Calculated properties

We ran r²SCAN on a Zn atom (bonded to 3 O and 1 H; to 4 O without the defect; 1.97 Å from the defect) at an O vacancy holding one H (charge +1; as H on metal; the missing O was bonded to 1 In and 3 Zn; nearest metals Zn at 1.9 Å, In at 1.9 Å, Zn at 2.0 Å, Zn at 3.1 Å and Zn at 3.2 Å) in a-InGaZnO4 at a low density of 4.75 g/cm³ (remark: such values missed their lab check; a learned potential made the glass) and found that its nuclear quadrupole coupling constant C_Q of ⁶⁷Zn is -34.0 MHz and its quadrupolar asymmetry is 0.75.
We ran HSE06 on r²SCAN geometries on a Zn atom (bonded to 4 O at 1.92 to 2.03 Å) in amorphous ternary oxide containing indium and zinc in a mole ratio of 1 to 3 (defect-free quenched configuration #1) (remark: such values missed their lab check; a learned potential made the glass) and found that its nuclear quadrupole coupling constant C_Q of ⁶⁷Zn is -15.6 MHz.